DFT results

crystal  symmetry  method  formation energy from the elements [eV per atom]  lab value
Ba₂Sn₃Sb₆  No. 62  r²SCAN+rVV10  -0.53  -
LaRh₃B₂  No. 191  r2SCAN  -0.72  -
tin diselenide  No. 43  r²SCAN+rVV10  -0.36  SnSe2 (P-3m1): formation enthalpy = -124.7 kJ/mol (298 K)
wurtzite-stannite Cu₂MnGeSe₄  -  r2SCAN  -0.46  -
TiGeTe₆  No. 12  r²SCAN+rVV10  -0.34  -
Sr₂HoNbO₆  No. 225  r2SCAN  -3.35  -
CaGeF₆  No. 148  r²SCAN+rVV10  -3.34  -
In4AlAs3Se3  Pmm2  HSE06  -0.52  -